Calculated properties

With RPBE, we obtain for tetragonal WSi2 [I4/mmm] (under -0.5% of biaxial strain in the (001) plane) a DOS near E$_{F}$ (about ±0.4 eV) of 0.152 states/eV per atom.
With PW91, we obtain for a (010)-oriented surface of orthorhombic indium monosulfide (film 21.4 angstroms in thickness) (remark: doubtful: it includes the strain energy of another functional's geometry) a specific surface energy of 0.62 J/m².
Calculations on the (100) surface of In4GaPAs4 [I-4m2] (4.2 Å film) with MACE-MPA-0 (machine-learned potential) yield a specific surface energy of 0.43 J/m².
With DFT (PBEsol), we obtain for a (11$\bar{2}$0)-oriented surface of BiSbTe [P3m1, No. 156] (film 4.4 angstroms in thickness) a mean nearest-neighbour distance of 2.897 angstrom, a height difference between the highest and lowest nuclei in the film of 2.258 angstrom and a minimum distance between any two atoms of 2.851 angstrom.
Calculations on a (001)-oriented surface of face-centered cubic palladium (film 7.8 angstroms in thickness) with DFT (PBEsol) yield a specific surface energy of 1.93 J/m². In experiments on Pd (fcc, Fm-3m), the mean surface energy is 2.1 J/m².
With r2SCAN+D3(BJ), we obtain for Sb substituting for Mo (site 1 of 4) in Mo4SSe7 [P3m1] (8.33% Sb) a cell length a of 3.337 angstrom, a c-axis lattice parameter of 25.68 angstrom, a mean distance between the dopant and its 6 nearest neighbours of 2.661 angstrom and a change in average atomic volume of 2.553 %.
Calculations on YScTaNbO$_{8}$ [P2, No. 3] with DFT (r2SCAN) yield a V/N of 12.1 Å3/atom.
With DFT (PBEsol), we obtain for the (11-20) surface of Li4CaMgSi2 [R3m] (9.0 Å film) a mean nearest-neighbour distance of 2.637 angstrom, a height difference between the highest and lowest nuclei in the film of 7.239 angstrom and a minimum distance between any two atoms of 2.511 angstrom.